First-principles data

MACE-MPA-0 (machine-learned potential) gives the (11-20) surface of LiBC (P63/mmc) (6.9 Å film) a surface energy per unit area of 2.7 J m⁻².

HSE gives a (001)-oriented SnInZr surface (Cmcm, No. 63) (8.3 Å thick film) (remark: doubtful: it includes the strain energy of another functional's geometry) a surface energy per unit area of 1.2 J m⁻².

r²SCAN gives the (101) surface of TiAu4 (I4/m) (6.7 Å film) a surface energy per unit area of 1.5 J m⁻².

BEEF-vdW predicts that a (100)-oriented MoW5Ta surface (Fmm2, No. 42) (7.9 Å thick film) (remark: doubtful: it includes the strain energy of another functional's geometry) has a surface energy per unit area of 3.9 J m⁻².

r²SCAN predicts that the (100) surface of Au13Cu2 (P-1) (9.9 Å film) has a surface energy per unit area of 1.1 J m⁻².

GGA-PBEsol predicts that a (10-10)-oriented Zr2Hf surface (P6/mmm, No. 191) (17.1 Å thick film) has a surface energy per unit area of 2.2 J m⁻².

SevenNet-l3i5 (machine-learned potential) gives a (110)-oriented Nb4Ta3 surface (I4/mmm, No. 139) (7.0 Å thick film) a surface energy per unit area of 2.0 J m⁻².

r²SCAN gives a (010)-oriented MoW2Nb2 surface (Fmm2, No. 42) (6.8 Å thick film) a surface energy per unit area of 3.0 J m⁻².

r²SCAN predicts that a (11-20)-oriented AgPd surface (P-6m2, No. 187) (5.6 Å thick film) has a surface energy per unit area of 1.5 J m⁻².

SevenNet-0 (machine-learned potential) gives a (100)-oriented CeSbTe surface (P4/nmm, No. 129) (8.6 Å thick film) a surface energy per unit area of 0.6 J m⁻².

SevenNet-0 (machine-learned potential) predicts that a (101)-oriented Mn2GeSe4 surface (I-42m, No. 121) (5.1 Å thick film) (remark: not the ground state) has a surface energy per unit area of 0.2 J m⁻².

r2SCAN+rVV10 predicts that a (100)-oriented ScCaSe2 surface (P4/nmm, No. 129) (7.9 Å thick film) has a surface energy per unit area of 1.0 J m⁻².